Simulation summary

compound; space group; case; theory; remark; result; experiment
tetragonal N4Nb5; I4/m; -; r2SCAN meta-GGA; -; "mass density 8.28 g/cm3; energy above the convex hull of competing phases 115 meV atom⁻¹; E_coh 6.83 eV atom⁻¹; D(EF) 0.47 per eV per atom"; -
L10 Ni2FeGa; I4/mmm; -; r2SCAN meta-GGA; -; computed E_gap 0.00 eV; -
monoclinic Ga2O2Sc; P21/c; -; r2SCAN meta-GGA; -; magnetic moment per atom 0.00 μB/atom; -
NaScGaZr2N5; R3m; -; AFQMC on cohesion (against r2SCAN); -; AFQMC correction to the cohesive energy 0.10 eV atom⁻¹; -
monoclinic MnSi2W4; C2/c; -; r2SCAN meta-GGA; -; "mass density 14.31 g/cm3; energy above the convex hull of competing phases 35 meV atom⁻¹; E_coh 6.49 eV atom⁻¹; D(EF) 0.59 per eV per atom"; -
monoclinic Cu4HfO4; P21; -; r2SCAN meta-GGA; -; magnetic moment per atom 0.00 μB/atom; -
monoclinic NiO5SrY2; P21/c; -; r2SCAN+U; -; "mass density 5.65 g/cm3; energy above the convex hull of competing phases 34 meV atom⁻¹"; -
rhombohedral Mg3Na2Pb2; R-3m; -; r2SCAN meta-GGA; -; magnetic moment per atom 0.00 μB/atom; -
Pd3AgGe; P4/nmm; -; PET-MAD, harmonic, on a structure that the potential relaxed and DFT didn't; -; "wavenumber of the lowest-lying q = 0 optical phonon computed with an ML potential (negative for an unstable mode) 66 1/cm; highest zone-centre mode wavenumber from an ML force field neglecting LO/TO splitting 249 1/cm; lowest cell-doubling zone-boundary phonon frequency (MLIP, imaginary modes shown as negative) 33 1/cm; wavenumber of the largest imaginary mode from a machine-learned force field (written as negative, 0 if absent) 0 1/cm; upper limit of the phonon spectrum predicted by an ML potential 249 1/cm; average phonon frequency from a machine-learning interatomic potential 142 1/cm"; -
trigonal AsMg6; P-3; -; r2SCAN meta-GGA; -; computed E_gap 0.00 eV; -
TiO2; C2/c; -; r2SCAN meta-GGA; -; bulk elastic modulus 55 GPa; TiO2 (phase not stated): bulk modulus 215 GPa
monoclinic Cr2F13NaO5Tc4 (011); C2; -; r2SCAN+U; may be polar; surface energy 0.98 J/m²; -
cubic N15Zr16; Im-3m; -; r2SCAN meta-GGA; -; "shear modulus G 145 GPa; modulus of elasticity in tension 365 GPa"; -
triclinic AlAu6Si; P-1; -; r2SCAN meta-GGA; -; E_form -0.14 eV atom⁻¹; -
orthorhombic BaCu2O3; Pnma; -; r2SCAN+U; -; bulk elastic modulus 75 GPa; -
ZrTc; Pm-3m; (111) surface; r2SCAN meta-GGA; -; work function 3.79 eV; -
Mg3N2; P-4m2; -; the learned potential PET-MAD, at its own relaxed structure and not DFT's; -; "V0 (MLIP-relaxed structure) 13.09 Å^3/atom; E_f (MLIP energies, MLIP-relaxed geometries) -0.608 eV atom⁻¹; machine-learned force field energy above the hull of competing phases at MLFF-optimised geometries 316 meV atom⁻¹"; Mg3N2 (cubic, Ia-3): formation enthalpy -461 kJ/mol
monoclinic CoS5Sb2Sr; P21/c; -; r2SCAN meta-GGA; -; "mass density 3.92 g/cm3; energy above the convex hull of competing phases 54 meV atom⁻¹; E_coh 3.74 eV atom⁻¹"; -
SiTe3; Pna21; -; r2SCAN meta-GGA; -; E_form -0.07 eV atom⁻¹; -
W9Se13S17; P1; (001) surface; r2SCAN+rVV10; -; surface energy 0.13 J/m²; -
monoclinic CoInSn2; C2/m; -; r2SCAN meta-GGA; -; E_form 0.04 eV atom⁻¹; -
tetragonal AgHg2InTe4; I-42m; -; r2SCAN+rVV10; -; E_form -0.24 eV atom⁻¹; -
rhombohedral Be2CuN3W; R3m; -; r2SCAN meta-GGA; -; E_form -0.71 eV atom⁻¹; -
rhombohedral arsenic telluride (As2Te3); R3c; -; HSE06 hybrid DFT; -; computed smallest direct gap 1.72 eV; As2Te3 (C2/m): band gap 1.0 eV (298 K)